Calculated properties

| formula | system | theory | remark | shift of the vacuum level by the adsorbate (relative to the adsorbate-free surface) [eV] |
|---|---|---|---|---|
| amorphous SiO$_{2}$ with a surface fluorine density of 4.1 nm⁻² | reacted AlMe2Cl (split into CH3AlCl (on O) and CH3 (on Si)), coverage 0.69 per nm² | r²SCAN on r²SCAN+rVV10 geometries | one small patch, and a learned potential made the glass; the surface is metastable, as it has a lower form; other products may be lower | -0.26 |
| clean α-Al$_{2}$O$_{3}$(0001) slab | intact adsorbed SiMe2(NMe2)2, coverage 0.73 per nm² | r²SCAN on r²SCAN+rVV10 geometries | at best metastable, as a reacted form is lower | -1.09 |